DFT results

Within HSE06, Ba4AsP11 [P1] is found to have a density of 3.919 g/cm³, a mean distance to the nearest neighbour of 2.459 Å, a lattice constant a of 6.542 Å, a lattice constant b of 7.875 Å, a lattice constant c of 8.224 Å and a mean distance from P to its 2 nearest neighbours of 2.200 Å.
trigonal InAl$_2$P$_2$Sb [P3m1, no. 156] was studied in r²SCAN, where its formation energy equals -0.4 eV/atom.
CaAu3Si [I4mm] was studied in r²SCAN, where its formation energy equals -0.5 eV/atom.
Within HSE06, cubic Sn$_3$MnO [Pm$\bar{3}$m, no. 221] is found to have a lowest optical phonon at the zone centre (negative if imaginary) of -139.5 cm⁻¹.
Within r²SCAN, trigonal Mg$_4$PbSiO$_8$ [P3m1, no. 156] is found to have a formation energy of -2.5 eV/atom.
Within PBEsol, hexagonal NaAcSbH [P$\bar{6}$m2, no. 187] is found to have a density of 6.776 g/cm³, a mean distance to the nearest neighbour of 2.528 Å and a mean distance from Na to its nearest neighbour of 2.279 Å.
Ge3Sb4 [Fd-3m] was studied in rev-vdW-DF2, where its formation energy equals 0.3 eV/atom.
hexagonal Ba$_2$Zn$_2$SiIn [P$\bar{6}$m2, no. 187] was studied in PBEsol, where its formation energy equals -0.3 eV/atom.
Within AM05, rhombohedral BaRhInSn [R3m, no. 160] is found to have a density of states within about 0.2 eV of the Fermi level of 0.650 states/eV per atom and a mean Fermi velocity of 4.544 10⁵ m/s.
Within r²SCAN, monoclinic Be$_2$Ge$_2$PBiAs$_2$ [C2, no. 5] is found to have a density of 5.481 g/cm³, a mean distance to the nearest neighbour of 2.280 Å, a lattice constant a of 12.31 Å, a lattice constant b of 5.513 Å, a lattice constant c of 5.520 Å and a β of the conventional cell of 116.6 °.
Within PBEsol, InGa2B2Sb5 [R3m] is found to have a bulk modulus of 60 GPa.
Within SevenNet-l3i5 (machine-learned potential), TiSiC2 [R3m] (-1% biaxial strain in the (0001) plane) is found to have a volume of 12 Å³/atom.
CCl2F2 [Fdd2] (at 6 GPa) was studied in rVV10, where its lowest optical phonon at the zone centre (negative if imaginary) equals -37.10 cm⁻¹.
tetragonal Sc$_2$PdSi$_2$ [P4/mbm, no. 127] was studied in SCAN, where its volume equals 17 Å³/atom.
stannite Cu2HgSnSe4 [I-42m] was studied in LDA, where its lowest optical phonon at the zone centre (negative if imaginary) equals 38.54 cm⁻¹.
orthorhombic SnGe$_4$Si [Imm2, no. 44] (pressure: 3 GPa) was studied in GFN1-xTB (tight binding), where its volume equals 24 Å³/atom.
Within LDA, D022 NbAl3 [I4/mmm] is found to have a density of states within about 0.2 eV of the Fermi level of 0.154 states/eV per atom and a mean Fermi velocity of 2.984 10⁵ m/s.
Within r²SCAN, Cd4Zn3S7 [R3m] is found to have a lattice constant a of 3.991 Å, a lattice constant c of 69.42 Å, a density of 4.528 g/cm³ and a mean distance to the nearest neighbour of 2.416 Å.
CdZnSe2 [P-4m2] (+2% biaxial strain in the (001) plane, other dimensions held) was studied in Stillinger-Weber (force field), where its energy relative to the unstrained cell equals 8.680 meV/atom and its mean in-plane stress, positive in tension equals 2.673 GPa.
monoclinic YSeO$_3$F [P2$_1$/m, no. 11] (ε_[100] = +1.5%, uniaxial) was studied in PBEsol, where its static dielectric constant equals 8.
Within HISS, CdGeN2 [I-4m2] is found to have a theoretical band gap of 1.4 eV.
tetragonal ordered CdGe$_{0.5}$Si$_{0.5}$As$_2$ [I$\bar{4}$, no. 82] was studied in LDA (remark: without LO-TO splitting), where its highest zone-center phonon equals 377 cm-1.
orthorhombic CaZnSi [Imma, no. 74] was studied in PET-OMAD-S (machine-learned potential), where its shear modulus (Hill average) equals 40.78 GPa, its Young's modulus (Hill average) equals 100.7 GPa, its Poisson's ratio (Hill average) equals 0.234, its longitudinal speed of sound in a polycrystal equals 5.361 km/s, its transverse speed of sound in a polycrystal equals 3.157 km/s and its elastic Debye temperature equals 397.0 K.
CsRbAu2Te2Se4 [C2] (-0.5% uniaxial strain along [100]) was studied in PBEsol (remark: without LO-TO splitting), where its highest zone-center phonon equals 231 cm-1.